Task: estimate the GGA-PBEsol result for triclinic In2GaBNP3 in P1 (remark: doubtful: the gap is so narrow that the bands may be inverted).
Answer: conduction-band effective mass 0.22 m_e

Q: What does HSE give for Zn2HgSe3 in P1 (on the lattice of Zn2HgS3) (remark: doubtful)?
A: The conduction-band effective mass is 0.15 m_e.

Q: What does GGA-PBEsol give for CsKPb2As2 in P3m1?
A: The conduction-band effective mass is 0.78 m_e.

Q: What does LDA give for tetragonal RbLiHgSe2 in I-4m2?
A: The conduction-band effective mass is 0.11 m_e.

Q: What does rev-vdW-DF2 give for orthorhombic tin monoxide in Pmn2_1 (-1.5% biaxial strain in the (100) plane)?
A: The conduction-band effective mass is 0.32 m_e.

In the lab, unstrained SnO2 (P42/mnm) shows an electron mass of 0.3 m_e (density-of-states).
Task: estimate the HSE result for α-PbO2-type tin dioxide (-3% biaxial strain in the (100) plane).
Answer: conduction-band effective mass 0.22 m_e

Task: estimate the r²SCAN result for Sr2YTaO6 in P21/c.
Answer: conduction-band effective mass 0.78 m_e

Task: estimate the r²SCAN result for AgHSe in Cc (remark: doubtful: it relaxed to a cell whose proportions differ from the given one's by over 8%).
Answer: conduction-band effective mass 0.18 m_e

Task: estimate the PBEsol+D3(BJ) result for trigonal PbMg7S6Se2 in P3m1.
Answer: conduction-band effective mass 1.21 m_e

Task: estimate the HSE result for rhombohedral Cs2Rb2HgSb2 in R-3m (+2% biaxial strain in the (0001) plane, other dimensions held).
Answer: conduction-band effective mass 0.27 m_e

Q: What does vdW-DF3-opt2 give for orthorhombic Na3LiS4 in Amm2 (remark: doubtful)?
A: The conduction-band effective mass is 0.68 m_e.

Q: What does LDA give for monoclinic C3H9ClSi in P2_1/m (+3.6% shear strain between [001] and [010])?
A: The conduction-band effective mass is 0.54 m_e.